Calculated properties

crystal	case	functional	remark	log10 of the first-order rate constant for reaction of the adsorbed species, in s⁻¹, at 250 °C
clean (0001) surface of ruthenium	reaction Ru(chd)(CO)3 → C9H7O3Ru* + H* (by C-H scission; Ru(chd)(CO)3 = tricarbonyl(1,3-cyclohexadiene)ruthenium) at a full inhibitor layer of acetylacetone (enol) (bound by Hacac → C5H7O2* + ½ H2; 2.5 per nm²), 1.57 nm² slab cell, gas phase at 10 Pa	transition-state theory on optB88-vdW//r2SCAN+rVV10	not checked against measurements; the inhibitors move aside, over an unknown barrier; with estimated vibrations	-1.6
a-SiO₂ with a surface OH coverage of 4.1 per nm²	reaction Ru(tmm)(CO)3 → Ru(tmm)(CO)2* + CO (Ru(tmm)(CO)3 = tricarbonyl(trimethylenemethane)ruthenium) at a full inhibitor layer of CF3COOH (bound by CF3COOH + OH* → C2O2F3* + H2O; 3.4 per nm²), less one molecule per cell,, 1.45 nm² slab cell, gas phase at 10 Pa	transition-state theory on ωB97M-V//r2SCAN+rVV10	not checked against measurements; an unconfirmed saddle; one patch of a glass that a learned potential made; the slab has a lower form; with estimated vibrations	-4.6
amorphous WO₃ with an OH density of 4.1 nm⁻², as a model of native W oxide	reaction [C2H3O2]* + Ru(tmm)(CO)3 → [C2H3O2]Ru(tmm)(CO)2* + CO (Ru(tmm)(CO)3 = tricarbonyl(trimethylenemethane)ruthenium) at a full inhibitor layer of acetic acid (bound by AcOH + OH* → C2H3O2* + H2O; 3.4 per nm²), less one molecule per cell,, 1.46 nm² slab cell, gas phase at 10 Pa	transition-state theory on HSE06-D3(BJ)//r2SCAN+rVV10	not checked against measurements; an unconfirmed saddle; one patch of a glass that a learned potential made; with estimated vibrations	-7.6
Cl-covered Si₀.₅Ge₀.₅(100)-(2×1) in which both atoms of every dimer carry one Cl each	reaction Cl* + Si2H6 → SiH3* + SiH3Cl, 1.22 nm² slab cell, gas phase at 10 Pa	transition-state theory on optB88-vdW//r2SCAN+rVV10	r2SCAN+rVV10 missed its lab check on sticking probabilities; a lower, reacted state exists; one random arrangement of the alloy; with estimated vibrations	-5.1